Crystal  Symmetry  Case  Theory  Remark  Result
the gas-phase dissociative ionization e⁻ + SF3Br → SF2Br + F⁺ + 2 e⁻  -  -  CCSD(T)//ωB97X-D3(BJ)  not checked against measurements  thermochemical threshold energy at 0 K 21.05 eV
As2Se3  C2/m  B on As's site, on the 4i site with 6 Se neighbours at a mean 2.69 Å  DFT-HSE06  a further charge may be stable; a charge may not be stable; this method missed its lab check  highest stable charge 0.00 e; lowest stable charge -2 e
gas-phase dissociation Rh(EtCp)(CO)⁻ → Rh(EtCp)⁻ + CO  -  -  ωB97M-V//ωB97X-D3(BJ)  not checked against measurements  dissociation energy at 0 K 2.66 eV
cleavage of the PCl2–O bond in gas-phase POCl2  -  -  r²SCAN-D4//ωB97X-D3(BJ)  not checked against measurements  bond dissociation energy at 0 K 5.01 eV
zinc-blende gallium(III) arsenide  No. 216  substitutional Au impurity at the Ga site  DD-RSH-CAM  a further charge may be stable  highest stable charge 0.00 e; lowest stable charge -2 e
substitutional Au on the Ti site in amorphous TiSi  -  mean over sites  PBEsol on r²SCAN geometries  not checked against measurements; a learned potential made the glass; some hops differ from the host atom's; only 1 site gave a value; sites were chosen for an easy hop of the host's atom  binding energy to a neighbouring Ti vacancy (positive if they attract) 0.56 eV; activation energy of the vacancy hop relative to Ti's own (barrier difference less binding) -0.56 eV
the gas-phase reaction SiH2Cl2 → SiHCl + HCl  -  -  transition-state theory on r²SCAN-D4//PBE0-D3(BJ)  not checked against measurements; the saddle lies below the separated products  log10 of the high-pressure rate constant in s⁻¹ (200 °C) -16.7; log10 of the high-pressure rate constant in s⁻¹ (300 °C) -11.2; log10 of the high-pressure rate constant in s⁻¹ (400 °C) -7.4
isolated neutral C–O diatomic system  -  lowest electronic state found, head-on collision, by centre-of-mass energy  scalar-relativistic r²SCAN  not checked against measurements  distance of closest approach (at 1 eV) 0.825 Å; distance of closest approach (at 3 eV) 0.808 Å; distance of closest approach (at 10 eV) 0.762 Å; distance of closest approach (at 30 eV) 0.680 Å; distance of closest approach (at 100 eV) 0.542 Å; distance of closest approach (at 300 eV) 0.3823 Å
gas-phase dissociative ionization e⁻ + Ta(NEt)H3 → TaH3⁺ + NEt + 2 e⁻  -  -  ωB97M-V//ωB97X-D3(BJ)  not checked against measurements  thermochemical threshold energy at 0 K 14.18 eV
SiO2 (amorphous, dried, strained exposed Si, 1.4 free OH/nm²)  -  aniline adsorbed, 1.45 nm² cell  transition-state theory on rev-vdW-DF2//r²SCAN+rVV10  not checked against measurements; one patch of a glass that a learned potential made; the slab has a lower form  Arrhenius activation energy of molecular desorption (250 °C) 1.50 eV; log10 of the rate constant of molecular desorption in s⁻¹ (150 °C) 0.6; log10 of the rate constant of molecular desorption in s⁻¹ (250 °C) 4.0; log10 of the rate constant of molecular desorption in s⁻¹ (350 °C) 6.3; log10 of the rate constant of molecular desorption in s⁻¹ (450 °C) 8.0
Rh (metallic rhodium)  No. 225  Cr on Rh's site at the coherent twin boundary on (111)  DFT-r2SCAN  -  Bader charge of Cr (on the site nearest the fault plane) 1.00 e; distance from Cr to its nearest atom (on the site nearest the fault plane) 2.669 Å; Bader charge of Cr (far from the fault) 1.02 e; distance from Cr to its nearest atom (far from the fault) 2.668 Å; relaxation volume (far from the fault) -0.7 Å³
diamond cubic elemental silicon  -  pair made of interstitial C and Sb on a lattice site, charge +2, spin 1/2, about Cs symmetry, nucleus: Sb with 4 Si at 2.57 to 2.68 Å, part of the defect, 3.86 Å from the atom with the most spin  DFT-HSE06  the isotropic part lacks core polarization  principal ¹²¹Sb hyperfine value (smallest in size) -15.9 MHz; principal ¹²¹Sb hyperfine value (middle in size) -18.2 MHz; principal ¹²¹Sb hyperfine value (largest in size) -18.3 MHz
amorphous indium gallium zinc oxide with an atomic ratio of In:Ga:Zn = 2:1:1  -  In atom (neighbours O at 2.01, 2.10, 2.16, 2.32 and 2.45 Å; nearest metal In at 3.08 Å), defect-free, quenched sample 3  HSE06 ΔSCF on r²SCAN geometries  not checked against measurements; a learned potential made the glass  core-level In 3d binding-energy shift (relative to its element's mean in the defect-free film) 0.75 eV
wurtzite GaN  P63mc  Si on N's site, charge 0, spin 1/2, about C1 symmetry, nucleus: N with 4 Ga at 1.93 to 1.97 Å, 3.26 Å from the atom with the most spin  DFT-HSE06  -  net p spin on the atom (in its PAW sphere) 0.051 electrons
an adlayer of Cp on Si-terminated MnP-type RhSi(011) (axes b < a < c)  -  1.58 nm² cell  rev-vdW-DF2  -  work function (2.5 per nm²) 4.30 eV; mean Bader charge per adsorbate (2.5 per nm²) -0.87 e; work function (3.2 per nm²) 4.40 eV; mean Bader charge per adsorbate (3.2 per nm²) -0.70 e; work function (3.8 per nm²) 4.44 eV; mean Bader charge per adsorbate (3.8 per nm²) -0.68 e
N_2O≡Si dangling bond near the Si(001)/Si4O5N2 interface  -  1.9 Å into the amorphous Si4O5N2 from interface 1, total charge 0, reaction: Si-H + HCl → Si-Cl + H2  HISS + transition-state theory with a kT/h prefactor  one path at one site in one model; not checked against measurements  log10 of the zero-point-corrected forward rate per second (at 125 °C) -12.1; log10 of the zero-point-corrected forward rate per second (at 400 °C) -1.7; log10 of the zero-point-corrected reverse rate per second (at 125 °C) -16.7; log10 of the zero-point-corrected reverse rate per second (at 400 °C) -4.4
amorphous indium gallium zinc oxide with an atomic ratio of In:Ga:Zn = 1:2:1  -  O atom (bonded to 2 Ga and 1 Zn; 2.84 Å from the defect) at an O vacancy holding two H (charge +2; as one H on metal and a hydroxyl; the missing O was bonded to 1 In, 2 Ga and 1 Zn; nearest metals Zn at 1.8 Å, In at 2.0 Å, Ga at 2.4 Å, Ga at 2.8 Å and Ga at 3.2 Å)  HSE06 on r²SCAN geometries  such values missed their lab check; a learned potential made the glass; includes a lasting rearrangement of the glass  quadrupole coupling C_Q of ¹⁷O 5.92 MHz
initially bare (-111)-oriented monoclinic HfO2 with 10.7 × 10¹⁴ S atoms/cm² incorporated in place of O  -  1.31 nm² cell  r²SCAN+rVV10  a rebuilt layer, which a real surface needn't reach  shift of the vacuum level from the unmodified surface (against the potential deep in the slab) 1.18 eV
bare Au(111) surface  -  ordered monolayer of the carboxylic acid C13H26O2 (R-COOH → RCOO* + ½ H2, R = dodecyl), 5.49 molecules per nm², 2 per cell  optB88-vdW on rev-vdW-DF2 geometries  not checked against measurements; noisy by about 0.05 eV; without the herringbone reconstruction  work function of the uncoated surface 5.49 eV
RuAl6  Cmcm  r2SCAN structure, axes b < a < c  DFT-r2SCAN  -  ballistic conductance per area (across the (001) plane) 0.321 ×10¹⁵ S/m²; ballistic conductance per area (across the (100) plane) 0.161 ×10¹⁵ S/m²; ballistic conductance per area (across the (010) plane) 0.376 ×10¹⁵ S/m²; ballistic conductance per area (across the (110) plane) 0.306 ×10¹⁵ S/m²; ballistic conductance per area (across the (101) plane) 0.253 ×10¹⁵ S/m²; ballistic conductance per area (across the (011) plane) 0.370 ×10¹⁵ S/m²
InGaZnO4  P2/m  Al on Zn's site next to a vacancy of O, with its cations ordered, on the O site with 3 In + 1 Zn neighbours at a mean 2.12 Å, net spin 0 μB at charge +3 and 1 μB at charge +2  DFT-r2SCAN  one charge is never the lowest (negative U); the pair isn't bound at some charges; such barriers missed their lab check, and real ones can be far lower  classical capture barrier from the configuration-coordinate curves (hole capture at charge +2) 0.10 eV
CH3CH2CH3 on Al/Co-terminated CoAl(110)  -  -  RPBE//rev-vdW-DF2  the same calculation in rev-vdW-DF2 missed its lab check  adsorption energy (negative if bound) 0.22 eV; formation energy (against CH4(g) and H2(g)) 1.82 eV
bond scission of adsorbed BH2 that gives BH* and H* on cobalt (0001)  -  -  rev-vdW-DF2  not checked against measurements  reaction energy (each species adsorbed separately) -0.08 eV
wurtzite zinc(II) oxide  No. 186  O vacancy, charge +1, spin 1/2, about C3v symmetry, nucleus: Zn with 3 O at 1.92 Å, 3.41 Å from the atom with the most spin  DD-PBE0 on HSE06 geometries  this charge is never the stable one; the isotropic part lacks core polarization  isotropic ⁶⁷Zn hyperfine coupling a 38.8 MHz; axial ⁶⁷Zn hyperfine coupling b (A∥ = a + 2b) 4.71 MHz
gas-phase dissociative electron attachment e⁻ + Mo(iPrCp)2H2 → Mo(iPrCp)2H⁻ + H  -  -  ωB97M-V//ωB97X-D3(BJ)  not checked against measurements  thermochemical threshold energy at 0 K 2.09 eV
Nb (niobium metal)  No. 229  Al on Nb's site at the top of the slip by 1/2[1-11] on (110)  PBEsol on r²SCAN geometries  not checked against measurements  segregation energy (on the site nearest the fault plane, negative if bound) -0.011 eV
gas-phase reaction MoF5 → MoF4 + F  -  -  optB88-vdW//PBE0-D3(BJ)  -  reaction enthalpy at 298 K 455.6 kJ/mol
BN  F-43m  Ru on B's site, charge +1  r²SCAN + T-matrix  not checked against measurements; the defect's scattering is probably a little low; a weak resonance can come from the cell's size  resonant phonon-scattering frequency 5.2 THz
gaseous Ti(NMe2)2  -  name: bis(dimethylamido)titanium  ωB97M-V//ωB97X-D3(BJ)  the singlet is spin-contaminated, so the true gap is probably about twice this  electronic energy of the singlet relative to the triplet 0.26 eV
bare Ru(0001)  -  one impact of a neutral 25 eV Ar atom, incident along the normal, aimed at a point 0.1 Å from the highest Ru atom, on a line that passes 0.10 Å from Ru at the top and 1.48 Å from Ru 2.0 Å below the top, slab at 0 K, depths below the host's highest atom, negative above it  r²SCAN molecular dynamics  one trajectory, not a mean  depth of the projectile (at 1.2 fs) -4.12 Å; depth of the projectile (at 7.1 fs) -3.47 Å; depth of the projectile (at 13 fs) -2.82 Å; depth of the projectile (at 19 fs) -2.17 Å; depth of the projectile (at 25.5 fs) -1.54 Å; depth of the projectile (at 28.4 fs) -1.39 Å
tetragonal (P42/nmc) Hf0.5Zr0.5O2 with C on 3.12% of the cation sites  -  stress-free, one quasi-random Zr16Hf15CO64 cell  r²SCAN+rVV10  the tetragonal cell is distorted, and is tetragonal only on average  effective coordination number of O 3.2; mean bond length of O 2.093 Å
Cl-atom loss on electron ionization of gaseous ZnCl(OAc) (products: Zn(OAc)⁺ + Cl + 2 e⁻)  -  -  B2GP-PLYP-D3(BJ)//ωB97X-D3(BJ)  not checked against measurements  thermochemical threshold energy at 0 K 12.34 eV